Calculated properties

crystal	symmetry	system	method	remark	average outward relaxation of the first-neighbor shell around the defect [Å]	displacement d$_{max}$ of the most displaced host atom [Å]
Ca2ScRh7P3	I-4m2	neutral Ca vacancy, 26-atom cell	DFT (r2SCAN)	-	-0.024	0.059
Au1 Pt12 Sb3	#123	neutral platinum-site vacancy ($\mathrm{V_{Pt}}$) (site 1 of 5), 32-atom supercell	DFT (r2SCAN)	-	-0.026	0.077
Hf1 Sb1 Ti1	#129	neutral titanium-site vacancy ($\mathrm{V_{Ti}}$), 24-atom supercell	DFT (r2SCAN)	-	-0.073	0.087
Cu1 Mg1 Ni1 Y1	#216	neutral nickel-site vacancy ($\mathrm{V_{Ni}}$), 32-atom supercell	DFT (r2SCAN)	-	0.025	0.088
Cu2 Ga1 Y4 Zn1	#166	neutral zinc-on-yttrium antisite ($\mathrm{Zn_{Y}}$) (next to 4 Cu, 3 Ga and 1 Zn), 32-atom supercell	DFT (r2SCAN)	-	-0.071	0.292
Ag1 Al3 Sc4	#47	neutral aluminum-on-scandium antisite ($\mathrm{Al_{Sc}}$) (next to 4 Ag and 4 Al), 32-atom supercell	DFT (r2SCAN)	-	-0.164	0.249
Hf1 Se1 Te1	#1	neutral hafnium-site vacancy ($\mathrm{V_{Hf}}$) (site 1 of 5), 30-atom supercell	r2SCAN+D3(BJ)	doubtful: the cell, or its vacuum, may be too small for this result	0.079	0.693
cesium strontium fluoride	#127	neutral strontium-site vacancy ($\mathrm{V_{Sr}}$), 30-atom supercell	DFT (r2SCAN)	-	0.057	0.928
Yb3Pt4	R-3	neutral Pt vacancy (site 2 of 3), 28-atom cell	DFT (r2SCAN)	doubtful	-0.006	0.079
Sn3Ge2Se10	P-3m1	neutral Ge-on-Se antisite (site 5 of 5), 45-atom cell	rVV10	-	0.045	0.238
Ge1 Ta1 Ti1	#157	neutral tantalum-site vacancy ($\mathrm{V_{Ta}}$), 27-atom supercell	DFT (r2SCAN)	-	-0.043	0.110
Ag1 Cu2 Se4 Sn1	#121	neutral selenium-site vacancy ($\mathrm{V_{Se}}$), 32-atom supercell	DFT (r2SCAN)	-	0.345	0.681
RuIr2Co	I-4m2	neutral Co vacancy, 32-atom cell	DFT (r2SCAN)	-	0.001	0.029
Ge2 S3 Sb1	#2	neutral antimony-site vacancy ($\mathrm{V_{Sb}}$), 36-atom supercell	r2SCAN+rVV10	-	-0.074	0.212
Ga1 O3 Sc1	#146	neutral gallium-on-scandium antisite ($\mathrm{Ga_{Sc}}$) (site 1 of 2), 40-atom supercell	DFT (r2SCAN)	-	-0.063	0.143
SrAl	Cmcm	neutral Al vacancy (4-fold site), 32-atom cell	DFT (r2SCAN)	-	0.089	0.253
Ag1 Au1 Ti4	#123	neutral gold-site vacancy ($\mathrm{V_{Au}}$), 24-atom supercell	DFT (r2SCAN)	-	-0.034	0.054
Ca3Au8Si3	P-1	neutral Si-on-Au antisite (site 4 of 4), 28-atom cell	DFT-PBEsol	-	-0.028	0.142
Sn5Ge7	P2	neutral Sn vacancy (site 2 of 4), 24-atom cell	DFT (r2SCAN)	-	-0.312	0.493
Al1 Cu5 P1	#123	neutral copper-site vacancy ($\mathrm{V_{Cu}}$) (12-fold site), 28-atom supercell	DFT (r2SCAN)	-	-0.006	0.106
Fe8 Nb1 Y3	#8	neutral niobium-on-iron antisite ($\mathrm{Nb_{Fe}}$) (site 1 of 4), 36-atom supercell	DFT (r2SCAN)	-	0.061	0.080
MgGaAlO4	C2/m	neutral Al-on-Ga antisite, 42-atom cell	DFT (r2SCAN)	-	-0.053	0.072
In3Al3P2As4	C222	neutral Al-on-In antisite (next to 2 As and 2 P), 24-atom cell	DFT (r2SCAN)	-	-0.131	0.136
Mg2 Pb2 S5 Sn1	#160	neutral magnesium-site vacancy ($\mathrm{V_{Mg}}$) (site 1 of 2), 30-atom supercell	hybrid DFT (HSE06)	-	0.221	0.330